Calculated properties

(0001)-oriented wurtzite-phase ZnO, surface-hydroxylated to 5.6 bridging OH groups/nm², surface Zn atom (bonded to 4 O; 1.3 Å below the adsorbate-free surface's top heavy atom) beside intact adsorbed SiMe3(NMe2), coverage 0.92 per nm²; PBEsol ΔSCF on r2SCAN+rVV10 geometries (remark: its lab check passed, but had no case like this; the slab has an unscreened polarization field; the slab's own field lowers the top's lines by roughly 0.2 eV against the substrate's; a bond of the surface opens); ΔEB(Zn 2p3/2) relative to the substrate line 0.21 eV